DFT results

Cu$_2$Pd$_3$Cr (space group Cmmm, no. 65) by r2SCAN → mean net atomic charge of Cr from Bader analysis 0.94 e, mean net atomic charge of Pd from Bader analysis -0.44 e, mean net atomic charge of Cu from Bader analysis 0.19 e